First-principles data

We ran LAK with a full core hole on r2SCAN geometries on an O atom (neighbours In at 2.04 Å (which has 5 O), In at 2.10 Å (5 O), In at 2.11 Å (6 O)) in amorphous InGaZnO4 of low density (5.53 g/cm³) (defect-free, quenched sample 2, 1 eV broadening, energy scale calibrated to ZnO's measured peak) (remark: not checked against measurements; a learned potential made the glass) and found that its cross section at the 1st of 3 maxima in the O K-edge NEXAFS spectrum is 1.32 Mb, its cross section at the 2nd of 3 maxima in the O K-edge NEXAFS is 0.54 Mb and its oxygen K-edge X-ray absorption cross section at peak 3 of 3 is 0.61 Mb.
We ran r2SCAN with half a core hole on an O atom (neighbours In at 2.01 Å (which has 4 O), In at 2.08 Å (6 O), In at 2.11 Å (5 O)) in amorphous oxide of In and Ga in the atomic ratio 3:1 (defect-free, melt-quenched sample 2, broadened by 1 eV, energy scale aligned to the experimental peak of ZnO) (remark: not checked against measurements; a learned potential made the glass) and found that its cross section at the 1st of 3 maxima in the O K-edge NEXAFS spectrum is 1.11 Mb, its cross section at the 2nd of 3 maxima in the O K-edge NEXAFS is 0.57 Mb and its oxygen K-edge X-ray absorption cross section at peak 3 of 3 is 0.51 Mb.